DFT results

CaAg4Al (space group Cmmm) | r2SCAN | total magnetic moment per atom 0.0 Bohr magnetons per atom
Zr3CBi (space group Cmcm) | PBEsol | shear modulus 65 GPa | Young modulus 166 GPa
CaPdCd2 (space group Pnma) | r2SCAN | cell volume per atom 22 Å³ per atom
BaGe6N8 (space group Imm2) | r2SCAN | cell volume per atom 14 Å³ per atom